Computed values

SCC-DFTB (tight binding) run on β-tin Si [I41/amd], (001) surface, 6.6 Å film finished: density of states within about 0.2 eV of the Fermi level = 0.342 states/eV per atom
DFT-LDA run on WTaSi₄(100) surface [Cmmm], film thickness 4.6 Å finished: density of states within about 0.2 eV of the Fermi level = 0.865 states/eV per atom
GGA-PBE run on Hf2Zr3N5 [Immm], (010) surface, 6.8 Å film finished: density of states within about 0.2 eV of the Fermi level = 0.336 states/eV per atom
GGA-PBE run on B2 CoAl [Pm3̄m] finished: density of states within about 0.2 eV of the Fermi level = 0.396 states/eV per atom
GGA-PBE run on monoclinic NbTe2 [C2/m] finished: density of states within about 0.2 eV of the Fermi level = 0.418 states/eV per atom
r²SCAN run on HfZr₂N₃(010) surface [Pmmn], film thickness 6.9 Å (remark: doubtful) finished: density of states within about 0.2 eV of the Fermi level = 0.306 states/eV per atom
GGA-PBE run on Ti₂CrN₃(110) surface [I4/mmm], film thickness 8.4 Å finished: density of states within about 0.2 eV of the Fermi level = 0.270 states/eV per atom, spin polarisation near the Fermi level = -12.36 %, largest spin moment on one atom = 2.673 μB
PBE+D3(BJ) run on α-TiCl₃ finished: density of states within about 0.2 eV of the Fermi level = 0.666 states/eV per atom, spin polarisation near the Fermi level = 99.98 %, largest spin moment on one atom = 0.757 μB
rVV10 run on SnSiTe [P4/nmm], sheet, 1 layer finished: density of states within about 0.2 eV of the Fermi level = 0.459 states/eV per atom
GGA-PBEsol run on marcasite-type NiAs₂(001) surface, film thickness 8.8 Å finished: density of states within about 0.2 eV of the Fermi level = 0.490 states/eV per atom
GGA-PBEsol run on Ni2GaSb [Pmn21], (100) surface, 5.5 Å film finished: density of states within about 0.2 eV of the Fermi level = 0.666 states/eV per atom
GGA-PBE run on B2 PdAl(110) surface [Pm3̄m], film thickness 4.4 Å finished: density of states within about 0.2 eV of the Fermi level = 0.496 states/eV per atom
GGA-PBE run on MoNiSi(110) surface [F4̄3m], film thickness 9.9 Å finished: density of states within about 0.2 eV of the Fermi level = 1.087 states/eV per atom, spin polarisation near the Fermi level = 43.78 %, largest spin moment on one atom = 0.887 μB
GGA-PBE run on IrO₂(110) surface [Pa3̄], film thickness 3.4 Å finished: density of states within about 0.2 eV of the Fermi level = 0.321 states/eV per atom
GGA-PBEsol run on LuN, slab cut parallel to the (001) plane, roughly 10 Å in thickness, outermost Lu sites occupied by Ti finished: density of states within about 0.2 eV of the Fermi level = 0.308 states/eV per atom
DFT-LDA run on Ti₄Al₂CN [P3̄m1] finished: density of states within about 0.2 eV of the Fermi level = 0.451 states/eV per atom
GGA-PBEsol run on ZrTiNbN₃(010) surface [Imm2], film thickness 8.8 Å finished: density of states within about 0.2 eV of the Fermi level = 0.476 states/eV per atom
DFT-LDA run on CuAl2-type Fe₂B(101) surface, film thickness 8.0 Å finished: density of states within about 0.2 eV of the Fermi level = 0.938 states/eV per atom, spin polarisation near the Fermi level = -23.62 %, largest spin moment on one atom = 2.324 μB
GGA-PBE run on Ca₂CuO₂Cl₂(100) surface [I4/mmm], film thickness 9.6 Å finished: density of states within about 0.2 eV of the Fermi level = 0.219 states/eV per atom
PW91 run on NbIrSi(010) surface [Pnma], film thickness 7.6 Å finished: density of states within about 0.2 eV of the Fermi level = 0.785 states/eV per atom
r²SCAN run on IrPdGe(100) surface [P4/nmm], film thickness 7.8 Å finished: density of states within about 0.2 eV of the Fermi level = 0.635 states/eV per atom
WC run on Ru₂Ir(0001) surface [P3̄m1], film thickness 6.6 Å finished: density of states within about 0.2 eV of the Fermi level = 0.998 states/eV per atom
r²SCAN run on CoCuAl(110) surface [I4mm], film thickness 10.0 Å finished: density of states within about 0.2 eV of the Fermi level = 0.575 states/eV per atom
DFT-LDA run on NbP(112̄0) surface [P6̄m2], film thickness 6.6 Å finished: density of states within about 0.2 eV of the Fermi level = 0.685 states/eV per atom